Calculated properties

* two-atom system of uncharged Sn and Te in free space, lowest-energy state found, with respect to the isolated atoms: scalar-relativistic MP2 (remark: not checked against measurements) interaction energy ΔE_int at 1.5 Å 34.00 eV, interaction energy ΔE_int at 1.6 Å 21.55 eV, interaction energy ΔE_int at 1.8 Å 6.999 eV, interaction energy ΔE_int at 2 Å 0.072 eV, interaction energy ΔE_int at 2.2 Å -2.981 eV, interaction energy ΔE_int at 2.4 Å -4.038 eV
* two-atom system of uncharged Tc and Pt in free space, lowest-energy state found, with respect to the isolated atoms: scalar-relativistic Hartree-Fock (remark: not checked against measurements) interaction energy ΔE_int at 0.4 Å 7647.2 eV, interaction energy ΔE_int at 0.45 Å 5314.5 eV, interaction energy ΔE_int at 0.5 Å 3771.4 eV, interaction energy ΔE_int at 0.6 Å 2050.1 eV, interaction energy ΔE_int at 0.7 Å 1185.0 eV, interaction energy ΔE_int at 0.8 Å 695.6 eV
* two-atom system of uncharged Li and Pb in free space, lowest-energy state found, with respect to the isolated atoms: scalar-relativistic PBE0 (remark: not checked against measurements; lacks spin-orbit coupling, which matters here) interaction energy ΔE_int at 2.2 Å -0.957 eV
* an isolated pair of neutral Li and Lu atoms, lowest electronic state found, relative to the separate atoms: scalar-relativistic CCSD(T) (remark: not checked against measurements) interaction energy ΔE_int at 0.125 Å 9024.7 eV, interaction energy ΔE_int at 0.15 Å 6459.8 eV, interaction energy ΔE_int at 0.2 Å 3580.2 eV, interaction energy ΔE_int at 0.25 Å 2159.5 eV, interaction energy ΔE_int at 0.3 Å 1398.8 eV, interaction energy ΔE_int at 0.35 Å 952.7 eV
* two-atom system of uncharged Te and I in free space, lowest-energy state found, with respect to the isolated atoms: scalar-relativistic ωB97M-V (remark: not checked against measurements) interaction energy ΔE_int at 0.8 Å 793.4 eV, interaction energy ΔE_int at 0.9 Å 507.0 eV, interaction energy ΔE_int at 1 Å 326.3 eV, interaction energy ΔE_int at 1.1 Å 214.4 eV, interaction energy ΔE_int at 1.2 Å 144.3 eV, interaction energy ΔE_int at 1.3 Å 98.91 eV
* two-atom system of uncharged S and Cl in free space, lowest-energy state found, with respect to the isolated atoms: scalar-relativistic r2SCAN (remark: not checked against measurements) interaction energy ΔE_int at 1 Å 74.69 eV, interaction energy ΔE_int at 1.1 Å 45.66 eV, interaction energy ΔE_int at 1.2 Å 26.73 eV, interaction energy ΔE_int at 1.3 Å 14.71 eV, interaction energy ΔE_int at 1.4 Å 7.180 eV, interaction energy ΔE_int at 1.5 Å 2.548 eV
* two-atom system of uncharged C and Cs in free space, lowest-energy state found, with respect to the isolated atoms: scalar-relativistic r2SCAN (remark: not checked against measurements) interaction energy ΔE_int at 0.15 Å 10719.1 eV, interaction energy ΔE_int at 0.2 Å 6190.8 eV, interaction energy ΔE_int at 0.25 Å 3832.4 eV, interaction energy ΔE_int at 0.3 Å 2526.6 eV, interaction energy ΔE_int at 0.35 Å 1761.9 eV, interaction energy ΔE_int at 0.4 Å 1278.0 eV
* two-atom system of uncharged Zn and Br in free space, lowest-energy state found, with respect to the isolated atoms: scalar-relativistic PBE0 (remark: not checked against measurements) interaction energy ΔE_int at 2 Å -1.269 eV, interaction energy ΔE_int at 2.2 Å -1.851 eV
* two-atom system of uncharged P and Hg in free space, lowest-energy state found, with respect to the isolated atoms: scalar-relativistic r2SCAN (remark: not checked against measurements) interaction energy ΔE_int at 2 Å 1.300 eV, interaction energy ΔE_int at 2.2 Å 0.368 eV, interaction energy ΔE_int at 2.4 Å -0.069 eV, interaction energy ΔE_int at 2.6 Å -0.184 eV
* two-atom system of uncharged Cl and Mn in free space, lowest-energy state found, with respect to the isolated atoms: scalar-relativistic Hartree-Fock (remark: not checked against measurements) interaction energy ΔE_int at 1.8 Å -0.205 eV, interaction energy ΔE_int at 2 Å -2.355 eV
* an isolated pair of neutral Na and La atoms, lowest electronic state found, relative to the separate atoms: scalar-relativistic r2SCAN (remark: not checked against measurements; r2SCAN's free La atom has a configuration that isn't the lowest in CCSD(T)) interaction energy ΔE_int at 0.9 Å 156.8 eV, interaction energy ΔE_int at 1 Å 103.6 eV, interaction energy ΔE_int at 1.1 Å 71.75 eV, interaction energy ΔE_int at 1.2 Å 51.39 eV, interaction energy ΔE_int at 1.3 Å 37.41 eV, interaction energy ΔE_int at 1.4 Å 27.37 eV
* two-atom system of uncharged Cd and In in free space, lowest-energy state found, with respect to the isolated atoms: scalar-relativistic Hartree-Fock (remark: not checked against measurements) interaction energy ΔE_int at 2.4 Å 1.252 eV, interaction energy ΔE_int at 2.6 Å 0.606 eV, interaction energy ΔE_int at 2.8 Å 0.294 eV
* two-atom system of uncharged Be and Au in free space, lowest-energy state found, with respect to the isolated atoms: scalar-relativistic ωB97M-V (remark: not checked against measurements) interaction energy ΔE_int at 1.6 Å 0.368 eV, interaction energy ΔE_int at 1.8 Å -1.375 eV
* two-atom system of uncharged Ru and Hg in free space, lowest-energy state found, with respect to the isolated atoms: scalar-relativistic PBE0 (remark: not checked against measurements) interaction energy ΔE_int at 0.9 Å 445.6 eV, interaction energy ΔE_int at 1 Å 276.9 eV, interaction energy ΔE_int at 1.1 Å 177.1 eV, interaction energy ΔE_int at 1.2 Å 115.8 eV, interaction energy ΔE_int at 1.3 Å 76.45 eV, interaction energy ΔE_int at 1.4 Å 50.81 eV
* an isolated pair of neutral Tc and Cs atoms, lowest electronic state found, relative to the separate atoms: scalar-relativistic CCSD(T) (remark: not checked against measurements) interaction energy ΔE_int at 1.4 Å 52.59 eV, interaction energy ΔE_int at 1.5 Å 34.71 eV, interaction energy ΔE_int at 1.6 Å 22.70 eV, interaction energy ΔE_int at 1.8 Å 9.215 eV, interaction energy ΔE_int at 2 Å 3.636 eV, interaction energy ΔE_int at 2.2 Å 1.512 eV
* an isolated pair of neutral Rh and Hf atoms, lowest electronic state found, relative to the separate atoms: scalar-relativistic r2SCAN (remark: not checked against measurements) interaction energy ΔE_int at 0.35 Å 10750.0 eV, interaction energy ΔE_int at 0.4 Å 7343.0 eV, interaction energy ΔE_int at 0.45 Å 5108.0 eV, interaction energy ΔE_int at 0.5 Å 3581.7 eV, interaction energy ΔE_int at 0.6 Å 1893.5 eV, interaction energy ΔE_int at 0.7 Å 1071.9 eV
* two-atom system of uncharged Ge and Kr in free space, lowest-energy state found, with respect to the isolated atoms: scalar-relativistic r2SCAN (remark: not checked against measurements) interaction energy ΔE_int at 1.2 Å 62.61 eV, interaction energy ΔE_int at 1.3 Å 42.53 eV, interaction energy ΔE_int at 1.4 Å 28.91 eV, interaction energy ΔE_int at 1.5 Å 19.65 eV, interaction energy ΔE_int at 1.6 Å 13.35 eV, interaction energy ΔE_int at 1.8 Å 6.130 eV
* two-atom system of uncharged He and Bi in free space, lowest-energy state found, with respect to the isolated atoms: scalar-relativistic r2SCAN (remark: not checked against measurements) interaction energy ΔE_int at 0.1 Å 10046.4 eV, interaction energy ΔE_int at 0.125 Å 6831.9 eV, interaction energy ΔE_int at 0.15 Å 4854.7 eV, interaction energy ΔE_int at 0.2 Å 2710.5 eV, interaction energy ΔE_int at 0.25 Å 1687.0 eV, interaction energy ΔE_int at 0.3 Å 1125.4 eV
* two-atom system of uncharged Mg and S in free space, lowest-energy state found, with respect to the isolated atoms: scalar-relativistic PBE0 (remark: not checked against measurements) interaction energy ΔE_int at 0.4 Å 933.9 eV, interaction energy ΔE_int at 0.45 Å 719.1 eV, interaction energy ΔE_int at 0.5 Å 538.7 eV, interaction energy ΔE_int at 0.6 Å 302.0 eV, interaction energy ΔE_int at 0.7 Å 178.5 eV, interaction energy ΔE_int at 0.8 Å 111.4 eV
* two-atom system of uncharged He and Sc in free space, lowest-energy state found, with respect to the isolated atoms: scalar-relativistic MP2 (remark: not checked against measurements) interaction energy ΔE_int at 0.05 Å 8562.7 eV, interaction energy ΔE_int at 0.07 Å 5458.3 eV, interaction energy ΔE_int at 0.1 Å 3252.1 eV, interaction energy ΔE_int at 0.125 Å 2302.6 eV, interaction energy ΔE_int at 0.15 Å 1717.7 eV, interaction energy ΔE_int at 0.2 Å 1057.7 eV
* two-atom system of uncharged S and Sn in free space, lowest-energy state found, with respect to the isolated atoms: scalar-relativistic CCSD(T) (remark: not checked against measurements) interaction energy ΔE_int at 0.6 Å 866.4 eV, interaction energy ΔE_int at 0.7 Å 520.3 eV, interaction energy ΔE_int at 0.8 Å 312.7 eV, interaction energy ΔE_int at 0.9 Å 194.0 eV, interaction energy ΔE_int at 1 Å 124.7 eV, interaction energy ΔE_int at 1.1 Å 82.05 eV
* two-atom system of uncharged Mo and Cs in free space, lowest-energy state found, with respect to the isolated atoms: scalar-relativistic Hartree-Fock (remark: not checked against measurements) interaction energy ΔE_int at 1.4 Å 63.12 eV, interaction energy ΔE_int at 1.5 Å 44.01 eV, interaction energy ΔE_int at 1.6 Å 30.98 eV, interaction energy ΔE_int at 1.8 Å 15.76 eV, interaction energy ΔE_int at 2 Å 8.465 eV, interaction energy ΔE_int at 2.2 Å 4.899 eV
* an isolated pair of neutral Ni and Hg atoms, lowest electronic state found, relative to the separate atoms: scalar-relativistic PBE0 (remark: not checked against measurements) interaction energy ΔE_int at 1.4 Å 30.80 eV, interaction energy ΔE_int at 1.5 Å 19.79 eV, interaction energy ΔE_int at 1.6 Å 12.59 eV, interaction energy ΔE_int at 1.8 Å 4.915 eV, interaction energy ΔE_int at 2 Å 1.489 eV, interaction energy ΔE_int at 2.2 Å 0.117 eV
* Al + Al system (two neutral atoms in free space), lowest-energy state found, with respect to the isolated atoms: scalar-relativistic CCSD(T) (remark: not checked against measurements) interaction energy ΔE_int at 0.8 Å 105.7 eV, interaction energy ΔE_int at 0.9 Å 68.81 eV, interaction energy ΔE_int at 1 Å 47.08 eV, interaction energy ΔE_int at 1.1 Å 33.50 eV, interaction energy ΔE_int at 1.2 Å 24.44 eV, interaction energy ΔE_int at 1.3 Å 17.79 eV
* an isolated pair of neutral B and Hf atoms, lowest electronic state found, relative to the separate atoms: scalar-relativistic ωB97M-V (remark: not checked against measurements) interaction energy ΔE_int at 0.15 Å 10614.8 eV, interaction energy ΔE_int at 0.2 Å 5845.0 eV, interaction energy ΔE_int at 0.25 Å 3541.4 eV, interaction energy ΔE_int at 0.3 Å 2304.3 eV, interaction energy ΔE_int at 0.35 Å 1563.2 eV, interaction energy ΔE_int at 0.4 Å 1086.7 eV
* two-atom system of uncharged F and Lu in free space, lowest-energy state found, with respect to the isolated atoms: scalar-relativistic CCSD(T) (remark: not checked against measurements) interaction energy ΔE_int at 1.1 Å 30.78 eV, interaction energy ΔE_int at 1.2 Å 16.40 eV, interaction energy ΔE_int at 1.3 Å 7.017 eV, interaction energy ΔE_int at 1.4 Å 0.907 eV, interaction energy ΔE_int at 1.5 Å -2.971 eV, interaction energy ΔE_int at 1.6 Å -5.319 eV
* two-atom system of uncharged Nb and Ba in free space, lowest-energy state found, with respect to the isolated atoms: scalar-relativistic CCSD(T) (remark: not checked against measurements) interaction energy ΔE_int at 1.5 Å 36.56 eV, interaction energy ΔE_int at 1.6 Å 23.80 eV, interaction energy ΔE_int at 1.8 Å 9.431 eV, interaction energy ΔE_int at 2 Å 2.962 eV, interaction energy ΔE_int at 2.2 Å 0.457 eV
* two-atom system of uncharged S and Sb in free space, lowest-energy state found, with respect to the isolated atoms: scalar-relativistic Hartree-Fock (remark: not checked against measurements) interaction energy ΔE_int at 0.25 Å 8613.1 eV, interaction energy ΔE_int at 0.3 Å 5759.4 eV, interaction energy ΔE_int at 0.35 Å 3954.9 eV, interaction energy ΔE_int at 0.4 Å 2777.7 eV, interaction energy ΔE_int at 0.45 Å 2014.1 eV, interaction energy ΔE_int at 0.5 Å 1503.7 eV
* two-atom system of uncharged Y and Re in free space, lowest-energy state found, with respect to the isolated atoms: scalar-relativistic Hartree-Fock (remark: not checked against measurements; lacks spin-orbit coupling, which matters here) interaction energy ΔE_int at 1.8 Å 6.862 eV, interaction energy ΔE_int at 2 Å 3.286 eV, interaction energy ΔE_int at 2.2 Å 1.668 eV
* an isolated pair of neutral P and S atoms, lowest electronic state found, relative to the separate atoms: scalar-relativistic PBE0 (remark: not checked against measurements) interaction energy ΔE_int at 0.4 Å 1158.8 eV, interaction energy ΔE_int at 0.45 Å 840.7 eV, interaction energy ΔE_int at 0.5 Å 621.1 eV, interaction energy ΔE_int at 0.6 Å 360.8 eV, interaction energy ΔE_int at 0.7 Å 225.7 eV, interaction energy ΔE_int at 0.8 Å 149.0 eV
* two-atom system of uncharged Xe and La in free space, lowest-energy state found, with respect to the isolated atoms: scalar-relativistic LDA (remark: not checked against measurements) interaction energy ΔE_int at 0.8 Å 793.8 eV, interaction energy ΔE_int at 0.9 Å 511.8 eV, interaction energy ΔE_int at 1 Å 339.4 eV, interaction energy ΔE_int at 1.1 Å 234.1 eV, interaction energy ΔE_int at 1.2 Å 165.9 eV, interaction energy ΔE_int at 1.3 Å 119.3 eV
* two-atom system of uncharged Kr and Ru in free space, lowest-energy state found, with respect to the isolated atoms: scalar-relativistic Hartree-Fock (remark: not checked against measurements) interaction energy ΔE_int at 1.4 Å 37.50 eV, interaction energy ΔE_int at 1.5 Å 25.98 eV, interaction energy ΔE_int at 1.6 Å 18.03 eV, interaction energy ΔE_int at 1.8 Å 9.090 eV, interaction energy ΔE_int at 2 Å 4.769 eV, interaction energy ΔE_int at 2.2 Å 2.464 eV